{"formula": "first transition state in the aqueous cleavage of the Si-H bond of SiH2(OH)-H by HF", "case": "3 further explicit waters, etchant at 1 mol/L, associative path; at this point: Si-F forms and 2 H transfers", "xc": "ωB97M-V/SMD//B3LYP-D4", "Si-H WBO (bond to leaving group)": 0.90, "q_IAO(central Si) [e]": 1.04, "leaving-hydrogen IAO charge [e]": -0.20, "Si-F Wiberg bond order (forming bond)": 0.32}